compound & space group & case & functional & remark & result \\
\hline
tetragonal Ca2Au5Al2 & P4/mmm & -1% biaxial strain in the (100) plane & SG4 & - & energy relative to the unstrained cell 1.367 meV/atom; mean in-plane stress, positive in tension -1.270 GPa \\
Pd8AuGe2 & C2/m & +3% biaxial strain in the (001) plane & MACE-MPA-0 (machine-learned potential) & - & energy relative to the unstrained cell 13.36 meV/atom; mean in-plane stress, positive in tension 4.330 GPa \\
RbSc5Te4Se4 & Cm & +3.6% biaxial strain in the (001) plane, other dimensions held & CHGNet 0.3.0+D3(BJ) (machine-learned potential) & - & energy relative to the unstrained cell 12.65 meV/atom; mean in-plane stress, positive in tension 1.890 GPa \\
Na2SeS & P63mc & +1.6% biaxial strain in the (10-10) plane, other dimensions held & PET-OMat-S (machine-learned potential) & - & energy relative to the unstrained cell 1.848 meV/atom; mean in-plane stress, positive in tension 0.740 GPa \\
Ti4GeC2P & P-6m2 & +1% uniaxial strain along [11-20] & PET-MAD-S 1.6 (machine-learned potential) & - & energy relative to the unstrained cell 0.841 meV/atom; uniaxial stress, positive in tension 2.141 GPa \\
orthorhombic TaWMo4CuIr & Pmm2 & +3% biaxial strain in the (010) plane & MACE-MPA-0 (machine-learned potential) & - & energy relative to the unstrained cell 38.24 meV/atom; mean in-plane stress, positive in tension 12.21 GPa \\
tetragonal ZrNbSi2Bi2 & P4mm & -1.2% uniaxial strain along [001] & mBEEF & - & energy relative to the unstrained cell 1.403 meV/atom; uniaxial stress, positive in tension -1.693 GPa \\
orthorhombic perovskite YScO3 & - & -1% uniaxial strain along [001] & PET-OMAD-S (machine-learned potential) & - & energy relative to the unstrained cell 0.793 meV/atom; uniaxial stress, positive in tension -2.087 GPa \\
monoclinic ordered In0.5Ga0.5P0.75Sb0.25 & Cm & +3% biaxial strain in the (010) plane & DFT (PBEsol) & - & energy relative to the unstrained cell 16.78 meV/atom; mean in-plane stress, positive in tension 3.401 GPa \\
trigonal Hf4SnS7Se3 & P3m1 & +2.4% uniaxial strain along [11-20] & PET-OMat-S+D3(BJ) (machine-learned potential) & - & energy relative to the unstrained cell 4.754 meV/atom; uniaxial stress, positive in tension 2.767 GPa \\
orthorhombic K2TlPO4 & Imm2 & +1.5% biaxial strain in the (001) plane, other dimensions held & r2SCAN meta-GGA & - & energy relative to the unstrained cell 1.630 meV/atom; mean in-plane stress, positive in tension 1.273 GPa \\
tetragonal Mg4CuGa & I422 & +2.4% biaxial strain in the (110) plane & r2SCAN meta-GGA & doubtful & energy relative to the unstrained cell 7.173 meV/atom \\
orthorhombic V2NiRu7Si6 & Fmm2 & -2.25% biaxial strain in the (001) plane & MACE-MPA-0 (machine-learned potential) & - & energy relative to the unstrained cell 14.47 meV/atom; mean in-plane stress, positive in tension -8.097 GPa \\
rhombohedral Ti2CuAl2 & R3m & +2% uniaxial strain along [0001], other dimensions held & EAM (force field) & - & energy relative to the unstrained cell 2.536 meV/atom; uniaxial stress, positive in tension 2.400 GPa \\
orthorhombic FeSi2 & Cmce & -1.5% biaxial strain in the (100) plane & DFT (PBEsol) & - & energy relative to the unstrained cell 8.489 meV/atom; mean in-plane stress, positive in tension -7.641 GPa \\
trigonal ZrSn3Se8 & P-3m1 & +1.12% shear strain between [11-20] and [0001] & rev-vdW-DF2 & - & energy relative to the unstrained cell 0.082 meV/atom; shear stress 0.100 GPa \\